At the GGA-PBEsol level, NaLi₂AgSr₂S₄ (Cm) shows an average volume per atom of 21.4 Å3/atom.